First-principles data

| compound | symmetry | system | method | remark | surface formation energy [J m-2] |
|---|---|---|---|---|---|
| monoclinic Cu16Cd7ZnSi8S32(110) | Cm | - | r2SCAN | - | 0.33 |
| triclinic Ag8Cd15Ga8SnS32(100) | P1 | - | r2SCAN | - | 0.30 |
| rhombohedral Ta11VN12(10-10) | R32 | - | r2SCAN | - | 3.35 |
| tetragonal BeCdSn2As4(103) | I-42m | - | r²SCAN+rVV10 | - | 0.90 |
| KBa7W8O32 | I-4 | (112) surface | r2SCAN | - | 0.53 |
| orthorhombic BeSiAs2(120) | Pna21 | - | r²SCAN+rVV10 | - | 1.02 |
| orthorhombic SrRh2Ga2(111) | Fddd | - | r2SCAN | - | 1.09 |
| tetragonal TlCuTe(201) | P4/nmm | - | r²SCAN+rVV10 | perhaps lowered by a distortion | 0.25 |
| rhombohedral Sr2Mg7(11-23) | R-3m | - | r2SCAN | - | 0.72 |
| inverse perovskite La3SnN(210) | - | - | r2SCAN | - | 0.96 |
| Ho2RuIr3 | P63/mmc | (20-23) surface | r2SCAN | - | 2.22 |
| cubic ordered Sn0.125Ge0.875(210) | P-43m | - | r²SCAN+rVV10 | - | 1.14 |